Simulation summary

With rev-vdW-DF2, we obtain for NH₃* → NH₂* + H* on Cp-precovered Ru(0001) (1.9 Cp/nm²) (lateral cell area: 1.59 nm²) (remark: this method missed its lab check on clean surfaces' barriers; the clean surface's cell may differ in width) a transition-state destabilisation relative to the clean surface, both energies referenced to the gas (positive = less stable) of 0.23 eV.